According to ωB97M-V/SMD//B3LYP-D4, the second saddle point along the reaction coordinate for Si–N cleavage by H₂PO₄⁻ in water (SiCN modeled as a Si(CH₂SiH₃)(OH)₂-NHSiH₃ cluster) (3 further explicit waters, etchant at 1 mol/L, associative path; at this point: Si-N breaks) has a Si(central)–N(leaving) Wiberg index of 0.16, a net atomic charge of the silicon centre from intrinsic atomic orbitals of 1.78 e and an IAO charge on the leaving N of -0.98 e.
At the PBEsol ΔSCF on r2SCAN+rVV10 geometries level, a Zn atom (in C2H5Zn; bonded to C, and to 5 Cu of the surface) of the adsorbed product of the step ZnEt2 → ZnEt* + Et* on clean Cu(110) (coverage 0.93 per nm²) (remark: its lab check passed, but had no case like this; its calibration, in a metal, may not carry over; the product may have lower forms) shows a BE(Zn 2p3/2) relative to the Fermi edge with single-line experimental calibration of 1021.06 eV.